Computed values

AuC3ClF5N [P21/m, no. 11] by MS-B86bl => calculated band gap 3.61 eV
Co2Cu [P2/m, no. 10] by DFT-PBEsol => calculated band gap 0.00 eV
Mn2Fe5Co [P4mm] by rev-vdW-DF2 => calculated band gap 0.00 eV
CaPb2Te3 [I4/mmm, no. 139] by optB88-vdW => calculated band gap 1.19 eV
CsF3Mg [Pm-3m, no. 221], P4/mbm symmetry prior to optimization by DSH => calculated band gap 12.13 eV
CoScZn [Imma, no. 74], (100) biaxial strain, ε = -1% by DFT-r2SCAN => calculated band gap 0.00 eV
Co8Ta [I4/mmm, no. 139], spin-polarized, FM by DFT-HSE06 => calculated band gap 0.00 eV
GaSiTa6 [P-6m2, no. 187] by DFT-HSE06 => calculated band gap 0.00 eV
CrPd8 [I4/mmm, no. 139], ferromagnetic (101) planes stacked antiferromagnetically by DFT-PBEsol => calculated band gap 0.00 eV
ZrTaSnSe6 [Cm] by rVV10 => calculated band gap 0.00 eV
CoNi8 [I4/mmm, no. 139] by DFT-r2SCAN => calculated band gap 0.00 eV
Al3Co3NbTi [Pmm2, no. 25], in the TiNbRu3Al3 lattice by DFT (LDA) => calculated band gap 0.00 eV
BiF5N2 [Immm, no. 71] by rev-vdW-DF2 => calculated band gap 2.10 eV
MgRh4TiZn2 [P4/mmm, no. 123], P4/mmm site ordering, fraction of unlike pairs = 100% by DFT-HSE06 => calculated band gap 0.00 eV
MgPbZn2Se2S2 [Cm], on the lattice of MgHgZn2Se2S2 by DFT-HSE06 => calculated band gap 1.49 eV
C11H15CuCl2N2O2 [P1, no. 1] by GW (G0W0 from r2SCAN) => calculated band gap 2.61 eV
C2H2N2O [Pnma, no. 62] by r2SCAN-L => calculated band gap 3.97 eV
bromoform (CHBr3) [P63, no. 173], under 8 GPa by HSE06+D3 => calculated band gap 4.43 eV
AgCuF8Ti [P3m1, no. 156], under 8 GPa by BEEF-vdW => calculated band gap 0.00 eV
C10H8As3O6Ta [C2, no. 5] by DSH => calculated band gap 3.73 eV
TaNbRu4 [P-3m1], on the lattice of TaNbCo4 by HISS => calculated band gap 0.00 eV
O2Se [P212121, no. 19] by rev-vdW-DF2 => calculated band gap 3.19 eV
CFI3 [Pnma, no. 62], under 6 GPa by B1WC => calculated band gap 2.67 eV
C4F2O2Tl [P-1, no. 2], +0.75% strain applied along the [010] axis by B3PW91 => calculated band gap 4.37 eV